DFT results

Within N12, HfPd5Cu2 (I4/mmm) (remark: doubtful: it includes the strain energy of another functional's geometry) is found to have a formation energy per atom of -0.51 eV per atom.
Within r²SCAN+D3(BJ)-ATM, Zr₈ZnCd₃O₂ (P1, No. 1) (remark: doubtful: it includes the strain energy of another functional's geometry) is found to have a formation energy per atom of -0.92 eV per atom.
SnGe₃PbC₅ (R3m, No. 160) was studied in hybrid DFT (HSE06) (remark: doubtful: it includes the strain energy of another functional's geometry), where its formation energy per atom equals 0.95 eV per atom.
Within DFT-PBEsol, CsK₂OsO₄ (I4̄m2, No. 119) is found to have a formation energy per atom of -1.38 eV per atom.
Ti₃Pd₂PtGe₂Si (Amm2, No. 38) was studied in MS2 (remark: doubtful: it includes the strain energy of another functional's geometry), where its formation energy per atom equals -0.81 eV per atom.
Within hybrid DFT (HSE06), La₈AsP₃Se₄ (C2, No. 5) (remark: doubtful: it includes the strain energy of another functional's geometry) is found to have a formation energy per atom of -2.08 eV per atom.
LaY₂B₆ (R3̄m, No. 166) was studied in hybrid DFT (HSE06), where its formation energy per atom equals -0.46 eV per atom.
Within hybrid DFT (HSE06), NaBC (P63/mmc) is found to have a formation energy per atom of -0.06 eV per atom.
Cd2HgSSe2 (I-4m2) was studied in SCAN (remark: doubtful: it includes the strain energy of another functional's geometry), where its formation energy per atom equals -0.54 eV per atom.
Within DFT (r2SCAN), Mg₄YPt₂ (P4₂/mnm, No. 136) is found to have a formation energy per atom of -0.72 eV per atom.
Within DFT-PBEsol, TiMo₅Al₂ (P4̄m2, No. 115) is found to have a formation energy per atom of -0.27 eV per atom.
Within SOGGA, Ba₄Bi₂S (I4/mmm, No. 139) is found to have a formation energy per atom of -1.17 eV per atom.
Within BEEF-vdW, In4AlP3Sb2 (I-4m2) (remark: doubtful: it includes the strain energy of another functional's geometry) is found to have a formation energy per atom of -0.15 eV per atom.
TaNbC (P3m1, No. 156) was studied in WC (remark: doubtful: it includes the strain energy of another functional's geometry), where its formation energy per atom equals -0.61 eV per atom.
BaZnIn3 (I4mm) was studied in r²SCAN+rVV10, where its formation energy per atom equals -0.48 eV per atom.
Within DFT (r2SCAN), Zr₄V₈W₄C₇N (Fmm2, No. 42) is found to have a formation energy per atom of -0.45 eV per atom.